Calculated properties

r2SCAN predicts that MoWNbTa (#139) (under biaxial strain of -1.5% in the (001) plane) has a lattice strain perpendicular to the (001) planes of 1.417 %.

r2SCAN predicts that Al₂AgCuCo₄ (#65) (under biaxial strain of +3% in the (001) plane) has a lattice strain perpendicular to the (001) planes of -2.154 %.